Simulation summary

Calculations on the (010) surface of MgNi2W3O12 (P2/c) with r2SCAN+U yield a γ_surf of 0.74 J/m^2.

With r²SCAN, we obtain for the (310) surface of Sr3Cu4Zn4 (Immm) a γ_surf of 0.77 J/m^2.

Calculations on the (211) surface of Y3InN (Pm-3m) with r²SCAN yield a γ_surf of 1.44 J/m^2.

With r²SCAN, we obtain for the (011) surface of Hf3TaN2 (Cmcm) a γ_surf of 2.26 J/m^2.

Calculations on the (103) surface of Hf4NiAs (I422) (NSP calculation) with r²SCAN yield a γ_surf of 2.10 J/m^2.

Calculations on the (100) surface of UIr2Ge2 (P4/nmm) with r²SCAN yield a γ_surf of 1.44 J/m^2.

Calculations on the (110) surface of Sc4PdZn3 (Im-3m) with r²SCAN yield a γ_surf of 1.41 J/m^2.

With GGA-PBEsol, we obtain for the (20-21) surface of Co3InSn2 (P6/mmm) a γ_surf of 1.47 J/m^2.

Calculations on the (201) surface of BaCu2Se2 (Pnma) with r²SCAN yield a γ_surf of 0.54 J/m^2.

Calculations on the (11-20) surface of Cd4TeS3 (R3m) with r2SCAN+rVV10 yield a γ_surf of 0.44 J/m^2.

Calculations on the (100) surface of ZnSnBi2 (I-42d) with r2SCAN+rVV10 yield a γ_surf of 0.61 J/m^2.

Calculations on the (100) surface of Sm3Au3Bi4 (I-43d) with r²SCAN yield a γ_surf of 0.91 J/m^2.

With r²SCAN, we obtain for the (100) surface of Rb2Zn5As4 (Cmcm) a γ_surf of 0.36 J/m^2.

Calculations on the (011) surface of NaC10NF14 (P-1) with r²SCAN (remark: perhaps lowered by a distortion) yield a γ_surf of 0.06 J/m^2.

Calculations on the (113) surface of Ba2PdGa7 (P-4m2) with r²SCAN yield a γ_surf of 0.80 J/m^2.

With r²SCAN, we obtain for the (110) surface of Rb2NdP5O15 (Cc) (remark: may be polar) a γ_surf of 0.69 J/m^2.

With r²SCAN, we obtain for the (010) surface of Cu2ZnSiTeS3 (Pmn2_1) a γ_surf of 0.25 J/m^2.

With r²SCAN, we obtain for the (11-2) surface of Sr3Zn2As4 (C2/m) a γ_surf of 0.60 J/m^2.

With r²SCAN, we obtain for the (103) surface of YCo2Ge2 (I4/mmm) a γ_surf of 1.29 J/m^2.

With r²SCAN, we obtain for the (10-10) surface of Fe7C3 (P63mc) a γ_surf of 2.20 J/m^2.

With r²SCAN, we obtain for the (110) surface of LiMg3Pb2 (Ibam) a γ_surf of 0.54 J/m^2.

With r²SCAN, we obtain for the (211) surface of La4Ge2Bi (I-42d) a γ_surf of 0.84 J/m^2.

With r²SCAN, we obtain for the (103) surface of TiWCu (P4/nmm) a γ_surf of 2.59 J/m^2.

Calculations on the (001) surface of RbTaS5 (P2_1/c) with r²SCAN yield a γ_surf of 0.13 J/m^2.